Computed values

## short-circuited W(110)/Pca2_1-Hf₀.₅Zr₀.₅O₂(001)/W(110) heterostructure, abrupt-interface single-domain slab with 8 cation planes, ordered cation arrangement, film lattice imposed in plane on bcc W, zero of polarization at cubic fluorite, 1/2 F inserted at the top interface per topmost cation, P toward the top electrode
TASK on r²SCAN+rVV10 geometries results
remark: not checked against measurements
out-of-plane electric field E_film (negative if opposed to the polarization P): 1.8 MV/cm